Simulation summary

Ta2CaK2O7 in #139 was studied in GGA-PBEsol, where its wavenumber of the lowest-lying optical phonon at the Brillouin zone centre (negative if imaginary) equals -97.61 1/cm, its relative permittivity ε_r (electronic contribution, averaged over directions) equals 4.175, its mean long-wavelength refractive index equals 2.043 and its extraordinary minus ordinary refractive index equals -0.129.

Within WC, Ni2PdRu in #123 (on the lattice of MnPdNi2) is found to have a net spin moment of 0.00 Bohr magnetons per atom.

Nb2HfC2 in #71 was studied in SOGGA, where its average volume per atom equals 13.5 Å³/atom.

Within HSE, InRu3Si2 in #123 is found to have a theoretical energy band gap of 0.00 eV.

Tl3SbSe3 in #160 was studied in GGA-PBEsol, where its elastic Debye temperature θ_D equals 114.8 K.

RuNb4 in #87 was studied in optPBE-vdW, where its DOS near E_F (about ±0.2 eV) equals 0.689 states/eV per atom.

Ga2AlN2P in P3m1 was studied in GGA-PBEsol, where its bulk elastic modulus equals 131 GPa.

Within HSE, Hg3MgS2Te2 in #160 (+1% biaxial strain in the (0001) plane) is found to have an average volume per atom of 30.4 Å³/atom.

TiHf2S6 in #164 was studied in r2SCAN+D3(BJ), where its theoretical minimum direct energy gap equals 0.700 eV.

Within r²SCAN, Ta2La4Na2S11O in #1 is found to have a ρ of 4.860 g/cm3, a mean nearest-neighbour distance of 2.480 Å, a unit-cell parameter a of 6.511 Å, a lattice constant b of 7.264 Å, a cell length c of 9.626 Å and an average O nearest-neighbor distance of 1.867 Å.

CaAl2B2O7 in R32 (at 4 GPa) was studied in GGA-PBEsol, where its wavenumber of the lowest-lying optical phonon at the Brillouin zone centre (negative if imaginary) equals -52.05 1/cm, its relative permittivity ε_r (electronic contribution, averaged over directions) equals 2.548, its mean long-wavelength refractive index equals 1.596 and its extraordinary minus ordinary refractive index equals -0.078.

Within r²SCAN, AlLuIn2Se4S2 in #1 is found to have an average distance d_avg from Se to the 4 nearest atoms of 2.723 Å.

Within GGA-PBEsol, Sc6Zn2O in #225 is found to have a theoretical energy band gap of 0.00 eV.

Cd2AgBO4 in #121 was studied in PET-OMat-S (machine-learned potential) (remark: without LO-TO splitting), where its top zone-centre optical mode equals 791 1/cm.

Within HSE, chalcopyrite AlCuS2 (at 8 GPa) is found to have a theoretical minimum direct energy gap of 3.000 eV. Experiment gives AlCuS2 (chalcopyrite, I-42d) at ambient pressure a band gap of 3.49 eV (direct).

Within GGA-PBEsol, Fe2RuIrSr2Si4 in #21 is found to have an average volume per atom of 16.9 Å³/atom.

CuSbTe2 in Pnma was studied in PET-OMAD-S (machine-learned potential), where its formation enthalpy equals -0.04 eV atom⁻¹.

Within HSEsol, PdCuY2 in #225 is found to have a theoretical energy band gap of 0.00 eV.

Within EAM (force field), Mo2W in #2 (-1.5% biaxial strain in the (010) plane) is found to have an average volume per atom of 15.5 Å³/atom.

Within HSE, InZr3 in I4/mmm is found to have a wavenumber of the lowest-lying optical phonon at the Brillouin zone centre (negative if imaginary) of 113.5 1/cm.

AlMn2Si in #123 was studied in AM05, where its DOS near E_F (about ±0.2 eV) equals 0.992 states/eV per atom, its average Fermi velocity equals 2.611 10⁵ m/s, its electron spin polarization in an energy window around E_F equals -70.28 % and its maximum local spin moment equals 1.204 μ_B.

Within r2SCAN+D3(BJ), Ta2YLaO8 in #3 is found to have a hole effective mass m_h* harmonically averaged over directions of 2.114 m₀.

Within HSE, YInO3 in Pnma (+0.75% shear strain between [001] and [010]) is found to have a theoretical minimum direct energy gap of 4.294 eV.

Within GGA-PBEsol, ZrBaS3 in #65 (remark: without LO-TO splitting) is found to have a top zone-centre optical mode of 386 1/cm.